[r2SCAN] beta-Si3N4, substitutional S impurity at the N site (S_N), q = +1, N site (3 × Si, 1.73 Å) (remark: such values missed their lab check): initial-state E_B(defective) − E_B(pristine) for N 1s, averaged over 5 atoms 2.9 Å from the defect center = 0.66 eV, initial-state E_B(defective) − E_B(pristine) for N 1s, averaged over 6 atoms 3.0 Å from the defect center = 0.67 eV